With HSE06 hybrid DFT, we obtain for a random alloy of Mg0.857Zn0.143V2O6 (C2/m) a calculated band gap of 4.10 eV.